Simulation summary

With r2SCAN+rVV10, we obtain for NaSbP2S6 [P21] a mass per unit volume of 2.92 g/cm^3, a decomposition energy (negative if stable) of 8 meV per atom and an energy of cohesion of 3.48 eV/atom.
Calculations on Heusler Fe2GaTi with r2SCAN yield a mass per unit volume of 7.19 g/cm^3, a decomposition energy (negative if stable) of 103 meV per atom, an energy of cohesion of 4.40 eV/atom and an electronic DOS g(EF) of 1.41 per eV per atom.
With r2SCAN, we obtain for B2BaO6Zr [R-3c] a mass per unit volume of 4.37 g/cm^3, a decomposition energy (negative if stable) of -24 meV per atom and an energy of cohesion of 6.89 eV/atom.
With r2SCAN+rVV10, we obtain for GeIn2MgN4 [Pmn2_1] a mass per unit volume of 5.88 g/cm^3, a decomposition energy (negative if stable) of 12 meV per atom and an energy of cohesion of 4.24 eV/atom.
Calculations on YB [R-3m] with r2SCAN+rVV10 yield a mass per unit volume of 4.85 g/cm^3, a decomposition energy (negative if stable) of 60 meV per atom and an energy of cohesion of 5.75 eV/atom.
With r2SCAN, we obtain for La3Mg7Tl4 [Immm] a mass per unit volume of 6.21 g/cm^3, a decomposition energy (negative if stable) of 54 meV per atom, an energy of cohesion of 2.59 eV/atom and an electronic DOS g(EF) of 0.42 per eV per atom.
With r2SCAN, we obtain for Ba3Hf2O7 [I4/mmm] a mass per unit volume of 7.70 g/cm^3, a decomposition energy (negative if stable) of -1 meV per atom and an energy of cohesion of 6.75 eV/atom.
Calculations on CuInMg2Se4 [I-42m] with r2SCAN+rVV10 yield a mass per unit volume of 4.49 g/cm^3, a decomposition energy (negative if stable) of 28 meV per atom and an energy of cohesion of 3.62 eV/atom.
With r2SCAN+rVV10, we obtain for AuBr2 [P-1] a mass per unit volume of 6.99 g/cm^3, a decomposition energy (negative if stable) of 2 meV per atom and an energy of cohesion of 2.41 eV/atom.
With r2SCAN, we obtain for BBr2KO3Zn2 [R32] a mass per unit volume of 3.19 g/cm^3, a decomposition energy (negative if stable) of -10 meV per atom and an energy of cohesion of 4.28 eV/atom.
With r2SCAN, we obtain for Gd2Zn6Ge3 [P-62m] a mass per unit volume of 7.76 g/cm^3, a decomposition energy (negative if stable) of -1 meV per atom, an energy of cohesion of 3.02 eV/atom and an electronic DOS g(EF) of 0.14 per eV per atom.
With r2SCAN, we obtain for O2SrZn [Pnma] a mass per unit volume of 5.58 g/cm^3, a decomposition energy (negative if stable) of -13 meV per atom and an energy of cohesion of 4.54 eV/atom.
Calculations on FNa2S2V [P-3m1] with r2SCAN+rVV10 yield a mass per unit volume of 3.13 g/cm^3, a decomposition energy (negative if stable) of 22 meV per atom and an energy of cohesion of 4.24 eV/atom.
Calculations on GeNa2O4Zn [Pc] with r2SCAN+rVV10 yield a mass per unit volume of 3.94 g/cm^3, a decomposition energy (negative if stable) of -18 meV per atom and an energy of cohesion of 4.34 eV/atom.
With r2SCAN, we obtain for La2Se5Th [Pnma] a mass per unit volume of 6.81 g/cm^3, a decomposition energy (negative if stable) of -39 meV per atom and an energy of cohesion of 5.57 eV/atom.
With vdW-DF-cx, we obtain for CaSiSr [Pnma] a mass per unit volume of 2.94 g/cm^3 and a decomposition energy (negative if stable) of -17 meV per atom.
Calculations on Ba4Bi2O [I4mm] with r2SCAN yield a mass per unit volume of 6.16 g/cm^3, a decomposition energy (negative if stable) of -62 meV per atom and an energy of cohesion of 3.92 eV/atom.
With r2SCAN, we obtain for Co2Ge2La2N [C2/m] a mass per unit volume of 7.25 g/cm^3, a decomposition energy (negative if stable) of 58 meV per atom, an energy of cohesion of 5.03 eV/atom and an electronic DOS g(EF) of 0.42 per eV per atom.
With r2SCAN, we obtain for cubic O3PbTi [Pm-3m] a mass per unit volume of 8.26 g/cm^3, a decomposition energy (negative if stable) of 30 meV per atom and an energy of cohesion of 5.72 eV/atom. In the lab, O3PbTi (P4mm) shows a density of 7.9 g/cm³ (single crystal).
Calculations on K3O3Sm [Imma] with r2SCAN yield a mass per unit volume of 3.59 g/cm^3 and a decomposition energy (negative if stable) of 57 meV per atom.
With r2SCAN+rVV10, we obtain for AgMg2InTe4 [I-42m] a mass per unit volume of 4.86 g/cm^3, a decomposition energy (negative if stable) of 9 meV per atom and an energy of cohesion of 3.10 eV/atom.
Calculations on Ca3IrSi3 [Cmcm] with r2SCAN yield a mass per unit volume of 4.52 g/cm^3, a decomposition energy (negative if stable) of 50 meV per atom, an energy of cohesion of 4.61 eV/atom and an electronic DOS g(EF) of 0.43 per eV per atom.
Calculations on Sr3Ga4O9 [P-1] with r2SCAN+rVV10 yield a mass per unit volume of 4.77 g/cm^3, a decomposition energy (negative if stable) of -3 meV per atom and an energy of cohesion of 5.31 eV/atom.
Calculations on Y3Rh7P4 [C2/m] with r2SCAN yield a mass per unit volume of 8.39 g/cm^3, a decomposition energy (negative if stable) of 10 meV per atom, an energy of cohesion of 5.74 eV/atom and an electronic DOS g(EF) of 0.59 per eV per atom.